At the r²SCAN level, Ag4 As1 (I4/m, #87) shows an imaginary part of the interband dielectric function at 3 eV of 9.5 and an imaginary part of the interband dielectric function at 5 eV of 5.9.

At the r²SCAN level, Sr3Mg4Ga4 (Immm) shows an imaginary part of the interband dielectric function at 0.5 eV of 44, an imaginary part of the interband dielectric function at 0.75 eV of 28, an imaginary part of the interband dielectric function at 1 eV of 19, an imaginary part of the interband dielectric function at 1.25 eV of 14, an imaginary part of the interband dielectric function at 1.5 eV of 16 and an imaginary part of the interband dielectric function at 2 eV of 28.